First-principles data

crystal & space group & system & theory & remark & result \\
\hline
TaW3N4 & P-6m2 & O substituting for N (next to 3 Ta and 3 W), 1 in 16 & r2SCAN+rVV10 & doubtful: the cells may differ in a second way, such as a distortion that only some of them made, so their differences needn't come from the stated change & density of states within about 0.4 eV of the Fermi energy 0.378 states/eV per atom \\
orthorhombic Mo2CrIr5 & Amm2 & neutral C in an interstitial position, 32-atom supercell & HSEsol & - & density of states within about 0.4 eV of the Fermi energy 0.470 states/eV per atom \\
trigonal Ru4Rh & P-3m1 & Au at the Ru position (site 4 of 4), 12.5% Au-doped & PBEsol & - & density of states within about 0.4 eV of the Fermi energy 0.919 states/eV per atom \\
Ta5AlSi2 & I4/mcm & neutral Ta vacancy (11-fold site), 32-atom cell & PBEsol & - & density of states within about 0.4 eV of the Fermi energy 0.424 states/eV per atom \\
Hf4ZrC4N & R3m & neutral Hf-on-Zr antisite, 40-atom cell & r2SCAN+SOC & - & density of states within about 0.4 eV of the Fermi energy 0.138 states/eV per atom \\
hexagonal Ta4AlC3 & P6_3/mmc & - & SOGGA11 & - & density of states within about 0.4 eV of the Fermi energy 0.320 states/eV per atom \\
tetragonal Fe2TlS2 & I4/mmm & Co at the Fe position, 1/10 substitution & r2SCAN & - & density of states within about 0.4 eV of the Fermi energy 0.527 states/eV per atom \\
orthorhombic Sr2Pd & Pnma & - & HSE06 & - & density of states within about 0.4 eV of the Fermi energy 0.460 states/eV per atom \\
monoclinic Hf10VSnSb4 & C2 & Zr at the Hf position (6-fold site), 1/20 substitution & r2SCAN & - & density of states within about 0.4 eV of the Fermi energy 0.728 states/eV per atom \\
monoclinic La2Pt2Ge3 & P2_1/m & Si at the Ge position (3-fold site), 1/12 substitution & HISS & - & density of states within about 0.4 eV of the Fermi energy 0.304 states/eV per atom \\
Mg3ZrCu8 & P3m1 & Co substituting for Cu (site 1 of 4), 1 in 24 & LDA & - & density of states within about 0.4 eV of the Fermi energy 0.513 states/eV per atom; DOS spin polarization near EF -9.09 %; total magnetic moment per cell 1.084 Bohr magnetons; maximum spin magnetic moment on a single atom 0.875 Bohr magnetons \\
tetragonal Hf3Si2 & P4/mbm & Er at the Hf position (4-fold site), 8.33% Er-doped & PBEsol & - & density of states within about 0.4 eV of the Fermi energy 0.853 states/eV per atom; DOS spin polarization near EF -21.70 %; total magnetic moment per cell 2.678 Bohr magnetons; maximum spin magnetic moment on a single atom 2.661 Bohr magnetons \\
orthorhombic WP2 & Cmc2_1 & Rh at the W position, 1/12 substitution & PBEsol & - & density of states within about 0.4 eV of the Fermi energy 0.209 states/eV per atom \\
CrMoCN & P-3m1 & - & optB88-vdW & - & density of states within about 0.4 eV of the Fermi energy 0.402 states/eV per atom \\
tetragonal Y2SbTe & P4/mmm & As at the Sb position, 1/8 substitution & BEEF-vdW & doubtful & density of states within about 0.4 eV of the Fermi energy 0.389 states/eV per atom \\
monoclinic Hf3Zr4TiN8 & Cm & neutral Hf vacancy (site 3 of 3), 48-atom supercell & WC & - & density of states within about 0.4 eV of the Fermi energy 0.299 states/eV per atom \\
cubic Zr6AuSn & Pm-3 & - & r2SCAN+D3(BJ) & - & density of states within about 0.4 eV of the Fermi energy 0.774 states/eV per atom \\
trigonal Ba2Mg6Ga3 & P31m & Pb at the Ga position, 1/9 substitution & PBEsol & - & density of states within about 0.4 eV of the Fermi energy 0.656 states/eV per atom \\
trigonal Ti3S5Te & P3m1 & neutral S vacancy (site 5 of 5), 36-atom supercell & HISS & - & density of states within about 0.4 eV of the Fermi energy 0.276 states/eV per atom \\
hexagonal Rh2Al5 & P6_3/mmc & Zn at the Rh position (12-fold site), 1/8 substitution & LDA & - & density of states within about 0.4 eV of the Fermi energy 0.263 states/eV per atom \\
tetragonal SrPtNiGa2 & P4/nmm & neutral Ni antisite on the Ga site (4-fold site), 30-atom supercell & r2SCAN & - & density of states within about 0.4 eV of the Fermi energy 0.526 states/eV per atom \\
tetragonal Sc4Si2N & I4/mmm & - & PBEsol & - & density of states within about 0.4 eV of the Fermi energy 0.645 states/eV per atom \\
Co3N & P6322 & As substituting for N, 25% As & PBEsol & - & density of states within about 0.4 eV of the Fermi energy 1.257 states/eV per atom; DOS spin polarization near EF -44.95 %; total magnetic moment per cell 10.78 Bohr magnetons; maximum spin magnetic moment on a single atom 1.283 Bohr magnetons \\
CsCl-type CoSi & Pm-3m & - & LDA & - & density of states within about 0.4 eV of the Fermi energy 0.857 states/eV per atom; DOS spin polarization near EF -6.98 %; maximum spin magnetic moment on a single atom 0.155 Bohr magnetons \\